Calculations on Pd2Au7CuSn6 [Pm] with r²SCAN yield an electronic density of states near the Fermi level (within about 0.4 eV) of 0.326 states/eV per atom. With GGA-PBEsol, we obtain for the Pb_Ag defect in YbAgSe2 [P2_12_12_1] (1-in-8 replacement) (remark: doubtful: two programs disagree under PBEsol) an electronic density of states near the Fermi level (within about 0.4 eV) of 3.079 states/eV per atom. Calculations on TiNbCoSi2 [C2/m] with BEEF-vdW yield an electronic density of states near the Fermi level (within about 0.4 eV) of 0.654 states/eV per atom. Calculations on the neutral La_Mg defect in MgLa2Cu3Zn4 [P-4m2] (40 atoms/cell) with HSE yield an electronic density of states near the Fermi level (within about 0.4 eV) of 0.586 states/eV per atom. Calculations on a vanadium-on-titanium substitution (site 2 of 2) in Zr2Ti4CrN7 [I4/mmm] (12.5% V substitution) with GGA-PBEsol (remark: not the ground state) yield an electronic density of states near the Fermi level (within about 0.4 eV) of 0.443 states/eV per atom, a spin polarisation in the vicinity of the Fermi level of 3.53 %, a cell spin magnetic moment of 4.97 μ_B and a largest atomic spin magnetic moment of 2.070 μ_B. With r²SCAN+SOC, we obtain for Ba2SrIn [P4mm] an electronic density of states near the Fermi level (within about 0.4 eV) of 1.119 states/eV per atom. With r²SCAN+SOC, we obtain for Mo substituting for V in VCrB2 [Amm2] (1 in 7) an electronic density of states near the Fermi level (within about 0.4 eV) of 0.510 states/eV per atom. Calculations on Ti2VCN2 [I4mm] with r²SCAN+rVV10 yield an electronic density of states near the Fermi level (within about 0.4 eV) of 0.466 states/eV per atom. Calculations on the neutral O_i defect in Ta4Al2CN [P-3m1] (32 atoms/cell) with AM05 yield an electronic density of states near the Fermi level (within about 0.4 eV) of 0.315 states/eV per atom. Calculations on ZrRu17 [C2/m] (two solute atoms near each other) with TM yield an electronic density of states near the Fermi level (within about 0.4 eV) of 0.885 states/eV per atom. With BEEF-vdW, we obtain for the Bi_Sn defect (site 2 of 3) in La2IrSn8 [Cmmm] (1-in-24 replacement) an electronic density of states near the Fermi level (within about 0.4 eV) of 0.480 states/eV per atom. Calculations on the Na_Ca defect in CaScSe2 [P4/mmm] (1-in-8 replacement) with HSE yield an electronic density of states near the Fermi level (within about 0.4 eV) of 0.321 states/eV per atom. With optB88-vdW, we obtain for Zr2BTe [P63/mmc] an electronic density of states near the Fermi level (within about 0.4 eV) of 0.456 states/eV per atom. With SG4, we obtain for Ca2La4As3N2 [I4/mmm] an electronic density of states near the Fermi level (within about 0.4 eV) of 0.236 states/eV per atom. Calculations on FeCo3Ni3 [P6_3/m] with HSE (remark: doubtful: the cells may be in different spin or electronic states, so their differences needn't come from the stated change) yield an electronic density of states near the Fermi level (within about 0.4 eV) of 0.435 states/eV per atom, a spin polarisation in the vicinity of the Fermi level of -51.95 % and a largest atomic spin magnetic moment of 3.268 μ_B. Calculations on Ge2C [I4_1/amd] with GGA-PBEsol yield an electronic density of states near the Fermi level (within about 0.4 eV) of 0.194 states/eV per atom. Calculations on the Sn_Fe defect in Fe2Al3Si [Fd-3m] (1-in-8 replacement) with r²SCAN yield an electronic density of states near the Fermi level (within about 0.4 eV) of 0.464 states/eV per atom. Calculations on the neutral V_Ge defect (11-fold site) in Mn12Ge5 [R32] (34 atoms/cell) with r²SCAN+rVV10 yield an electronic density of states near the Fermi level (within about 0.4 eV) of 0.653 states/eV per atom, a spin polarisation in the vicinity of the Fermi level of -46.75 %, a cell spin magnetic moment of 85.5 μ_B and a largest atomic spin magnetic moment of 3.906 μ_B. With optB88-vdW, we obtain for CaPd7 [Fm-3m] an electronic density of states near the Fermi level (within about 0.4 eV) of 1.160 states/eV per atom. Calculations on the Ni_Co defect (next to 12 Co) in IrCo7 [Fm-3m] (1-in-28 replacement) with HSE03 yield an electronic density of states near the Fermi level (within about 0.4 eV) of 0.314 states/eV per atom, a spin polarisation in the vicinity of the Fermi level of -49.64 %, a cell spin magnetic moment of 59.07 μ_B and a largest atomic spin magnetic moment of 2.117 μ_B. With r²SCAN, we obtain for a neutral In-on-Hf antisite (6-fold site) in Hf4InN3 [P63/mmc] (48-atom cell) an electronic density of states near the Fermi level (within about 0.4 eV) of 0.219 states/eV per atom. With SOGGA, we obtain for a vanadium-on-titanium substitution (site 2 of 3) in Ti5Pd [Cmmm] (1-in-20 replacement) an electronic density of states near the Fermi level (within about 0.4 eV) of 1.451 states/eV per atom. Calculations on a neutral Cu-on-Al antisite in TiCuAl [P-6m2] (36-atom cell) with SOGGA11 yield an electronic density of states near the Fermi level (within about 0.4 eV) of 0.819 states/eV per atom. With r²SCAN, we obtain for SrMg6Au4 [P-6m2] an electronic density of states near the Fermi level (within about 0.4 eV) of 0.416 states/eV per atom.